Within r2SCAN, wurtzite OZn (P63mc) is found to have a nearest-neighbour bond length d(Zn–O) of 1.97 Å.

Zn2SnGeAs4 (I-4) was studied in r2SCAN, where its nearest-neighbour bond length d(Ge–As) equals 2.45 Å, its nearest-neighbour bond length d(Zn–As) equals 2.45 Å and its nearest-neighbour bond length d(Sn–As) equals 2.61 Å.